Computed values

compound & system & method & remark & lattice constant along the armchair direction [Å] & lattice constant along the zigzag (ZZ) axis [Å] & out-of-plane distance Δz between the two surface atomic planes [Å] & armchair component of the polar cation displacement [Å] & in-plane P_2D [pC/m] & effective charge per metal atom averaged over the polar displacement [e] \\
\hline
an SnS-type monolayer of GeSe & at -2% strain along the zigzag axis with the other axis held, relaxed from a polar start & DFT (PBEsol) & not checked against measurements & 4.071 & 3.864 & 2.66 & 0.233 & 294 & 6.2 \\
SnS-type phase of monolayer SnS & +1% equibiaxial strain, relaxation seeded with a polar structure & DFT (PBEsol) & not checked against measurements & 4.129 & 4.085 & 2.80 & 0.200 & 179 & 4.7 \\